First-principles data

FeNi4Se8Y (#216), at p = 4.5 GPa / PBE / DOS within ~0.4 eV of EF 0.631 states/eV per atom / max. atomic spin moment ms 2.676 μB
CoMnTe4Zr12 (#189), biaxially strained by +3% in the (0001) plane / PBE / DOS within ~0.4 eV of EF 0.764 states/eV per atom